Calculated properties

We ran DFT-r2SCAN on Mg₂ZrZn intermetallic in Pmma and found that its calculated band gap is 0.0 eV.
When the potassium lead oxide K₂Pb₂O₃ in I2₁3 is calculated with DFT-HSE06, the calculated band gap is 2.3 eV.
We ran DFT-HSE06 on the cesium actinium fluoride Cs₃AcF₇ in Cm and found that its calculated band gap is 1.7 eV.
We ran r2SCAN+rVV10 on the sodium cerium chloride Na₂CeCl₆ in R3̄ and found that its calculated band gap is 1.9 eV.
We ran DFT-r2SCAN on Ac2AlRhO6 in Fm-3m and found that its calculated band gap is 1.6 eV.
When the manganese tin oxide Mn₅SnO₈ in P1 is calculated with DFT-HSE06, the calculated band gap is 1.1 eV.
We ran DFT-HSE06 on the potassium terbium erbium selenide K₂TbErSe₄ in P2/m (remark: 4f levels left out) and found that its calculated band gap is 2.7 eV.
We ran DFT-r2SCAN on Mg3Ti3In2 in Amm2 and found that its calculated band gap is 0.0 eV.
We ran DFT-r2SCAN on BaAgAl₂Sn intermetallic in I4mm and found that its calculated band gap is 0.0 eV.
When Fe₄O₅F₃ in Pc is calculated with DFT-HSE06, the calculated band gap is 2.1 eV.
When the rubidium nickel chloride Rb₂NiCl₅ in I4mm is calculated with DFT-HSE06, the calculated band gap is 1.5 eV.
When the potassium nickel palladium oxide K₃NiPd₃O₈ in C2/m is calculated with DFT-HSE06, the calculated band gap is 2.2 eV.
When Pt₈Ga₂Sn intermetallic in C2/m is calculated with DFT-r2SCAN, the calculated band gap is 0.0 eV.
When CmNbO4 in P2/c is calculated with DFT-r2SCAN, the calculated band gap is 3.1 eV.
When C₄H₁₆Mn₂N₂O₁₄P₂ in P2₁/c is calculated with DFT-HSE06, the calculated band gap is 3.8 eV.
We ran DFT-r2SCAN on the barium platinum phosphide Ba₄Pt₅P₅ in Cmcm and found that its calculated band gap is 0.0 eV.
We ran DFT-HSE06 on CuPtSbSe₃ in P2₁2₁2₁ and found that its calculated band gap is 1.0 eV.
When C₆H₈O₄Zn in P1̄ is calculated with DFT-HSE06, the calculated band gap is 6.9 eV.
When the calcium gold zinc germanide Ca₂AuZn₃Ge₄ in P4̄m2 is calculated with DFT-r2SCAN, the calculated band gap is 0.0 eV.
When CoPd₂Ag intermetallic in R3m is calculated with DFT-HSE06, the calculated band gap is 0.0 eV.
We ran DFT-HSE06 on the cesium lithium strontium bromide CsLiSrBr₄ in P2₁/m and found that its calculated band gap is 5.4 eV.
We ran DFT-HSE06 on the radium yttrium osmium oxide Ra₂YOsO₆ in Fm3̄m and found that its calculated band gap is 2.0 eV.
When CsNaIn₂Bi₂ intermetallic in P3̄m1 is calculated with DFT-HSE06, the calculated band gap is 0.0 eV.
When the magnesium iridium gallium silicide Mg₄Ir₂GaSi in P6̄m2 is calculated with DFT-r2SCAN, the calculated band gap is 0.0 eV.
When Sc₄SiC₂S in P6̄m2 is calculated with DFT-r2SCAN, the calculated band gap is 0.0 eV.
When Cs₃TeF₈ in I4̄2m is calculated with DFT-HSE06, the calculated band gap is 1.4 eV.
We ran DFT-r2SCAN on Ti5ZnIn2 in I4/mmm and found that its calculated band gap is 0.0 eV.
We ran DFT-HSE06 on C₁₃H₁₄O₂S₂ in P1̄ and found that its calculated band gap is 3.3 eV.
When K3V2Br2F5 in I4/mmm is calculated with DFT-HSE06, the calculated band gap is 4.3 eV.
We ran DFT-r2SCAN on PbAc2MgO6 in P21/c and found that its calculated band gap is 2.6 eV.
When Rb2UPuO6 in Fm-3m is calculated with DFT-HSE06, the calculated band gap is 2.9 eV.
We ran DFT-HSE06 on the europium platinum bromide EuPtBr₆ in C2/c and found that its calculated band gap is 1.0 eV.